Computed values

compound & system & theory & remark & mean in-plane normal stress in the tension-positive convention [GPa] \\
\hline
hexagonal GaN & (0001) biaxial strain, ε = -1% & GGA-PBEsol & doubtful & -4.303 \\